Simulation summary

Task: estimate the DFT-PBEsol result for the band of the wag of NH2 bonded to Si (mixed with the Si-N stretch of NH2 bonded to Si; 4 modes per cell) at the reacting site before the step N-H* + MoO2Cl2 → N-MoO2Cl* + HCl on Si(100)-2×1 saturated with one NH<sub>2</sub> and one H per dimer (NH<sub>2</sub> groups aligned on one side of the row) (1.2 nm² per periodic cell).
Answer: intensity-weighted average harmonic wavenumber 521 cm-1

Task: estimate the rev-vdW-DF2 result for the band of the Si-O stretch of OH bonded to Si (mixed with the motion of the slab's own bonds; the higher in wavenumber of 2 such; 2 modes per cell) at the reacting site after the step O-H* + SiMe2(NMe2)2 → O-SiMe(NMe2)2* + CH4 on a-SiO<sub>2</sub> (4.1 OH/nm²) (1.5 nm² per periodic cell) (remark: such values missed their lab check in r2SCAN+rVV10; one small patch, and a learned potential made the glass; the product may have lower forms).
Answer: intensity-weighted average harmonic wavenumber 980 cm-1